| formula | functional | remark | energy barrier for the surface reaction from the adsorbed initial state [eV] | Ea,app (from the gas-phase reactant) [eV] |
|---|---|---|---|---|
| SiHCl3* → SiHCl2* + Cl* on the Si-terminated (10-11) surface of hexagonal MoSi2 | optB88-vdW//rev-vdW-DF2 | the same calculation in rev-vdW-DF2 missed its lab check; the saddle is mainly another motion than the bond's breaking; further bonds break past the saddle | 0.44 | -0.09 |
| surface reaction HCN_ads → CN_ads + H_ads on single-crystal Rh(111) | r2SCAN+rVV10//rev-vdW-DF2 | the same calculation in rev-vdW-DF2 missed its lab check; the slab's lower magnetic state isn't used | 0.76 | -1.03 |